CoPtFe2 (space group P2/m) | DFT-PBE | ⟨d⟩ from the Fe site to its 12 NNs: 2.626 Å
Fe₅Ga₃Al₂ (space group C2/m) | DFT-PBE | ⟨d⟩ from the Fe site to its 12 NNs: 2.617 Å
Co2PdFe (space group P21/m) | DFT-PBEsol | ⟨d⟩ from the Fe site to its 12 NNs: 2.539 Å